Computed values

Q: What does r2SCAN ΔSCF on r2SCAN+rVV10 geometries give for a surface Zr atom (bonded to 5 O, and to F of the adsorbate; 1.0 Å below the adsorbate-free surface's top heavy atom) beside the adsorbed product of the step WF5* → WF4* + F* (earlier: WF6 dissociates at its bond to F) on bare monoclinic ZrO2(-111) (coverage 0.75 per nm²) (remark: its lab check passed, but had no case like this; its calibration, in a metal, may not carry over; the product may have lower forms; less sure for a transition metal in a compound)?
A: The Zr 3d5/2 core-level binding energy (CLBE, from the surface's pre-adsorption vacuum level, aligned to one measured peak) is 187.19 eV.